compound, symmetry, functional, formation energy from the elements [eV atom⁻¹], experiment
Zn₃CrS₄, I222, r2SCAN+rVV10, -0.85, -
LiYO₂, Pnma, PBEsol, -3.00, -
Cs2RbCl3, Immm, r2SCAN+rVV10, -2.29, -
Rb₉Te₁₀, P2/m, r2SCAN+rVV10, -0.94, -
Ba₈Sr₅Au₄Si₂, Immm, PBE, -0.40, -
B2 NiAl, Pm-3m, PBEsol, -0.67, "formation enthalpy = -121 kJ/mol, or -0.629 eV/atom"
vacancy-ordered double perovskite Cs₂PbCl₆, -, PBE, -1.39, -
Co2BeAl2, I4/mmm, PBE, -0.34, -